Simulation summary

| formula | system | theory | remark | result |
|---|---|---|---|---|
| amorphous In-Ga-Zn oxide (In:Ga:Zn = 3:1:2) | Zn atom (bonded to 5 O at 1.99 to 2.39 Å), defect-free, quenched sample 5 | LAK on r2SCAN geometries | such values missed their lab check; a learned potential made the glass; the sign means little, as η is near 1 | ⁶⁷Zn quadrupole coupling C_Q (eQV_zz/h) 18.5 MHz |
| amorphous MoO3 slab with a surface OH density of 4.1 per nm², modeling the native oxide on molybdenum | reaction O-H* + Hf(NMe2)4 → O-Hf(NMe2)3* + HNMe2 (Hf(NMe2)4 = tetrakis(dimethylamido)hafnium), cell footprint 1.46 nm², gas pressure set to 10 Pa | transition-state theory on optB88-vdW//r2SCAN+rVV10 | r2SCAN+rVV10 missed its lab check on sticking probabilities; an upper limit; no saddle was found; one patch of a glass that a learned potential made; the path was followed in a higher electronic state | log10 of the reactive uptake coefficient at 250 °C 0.0 |
| W(CO)6 on Si-terminated tetragonal WSi2(112) | - | r2SCAN+rVV10//rev-vdW-DF2 | the same calculation in rev-vdW-DF2 missed its lab check on binding energies | ΔG_ads (harmonic approximation, 200 °C, 10 Pa) 0.49 eV; ΔG_ads (harmonic approximation, 300 °C, 10 Pa) 0.79 eV; ΔG_ads (harmonic approximation, 400 °C, 10 Pa) 1.08 eV |
| Pt_4 cluster supported on a WS2 monolayer | lowest-energy structure found, unreacted with the surface | rev-vdW-DF2 | the same calculation in r2SCAN+rVV10 missed its lab check | island binding energy per atom with respect to well-separated adatoms (> 0 if bound) 1.07 eV; energy to remove one atom from the cluster as an isolated adatom 2.01 eV; excess energy per atom relative to the bulk metal 2.04 eV; binding energy relative to separate adsorbed clusters of 2 and 2 atoms (positive if bound) 3.26 eV |